According to HSE06, Ga2Rh2RuMn (Cm, no. 8) has a formation energy per atom of -0.72 eV atom⁻¹.
At the PET-MAD-S 1.6 (machine-learned potential) level, AuPt2Ba6 (P-31m, no. 162) shows a formation energy per atom of -0.67 eV atom⁻¹.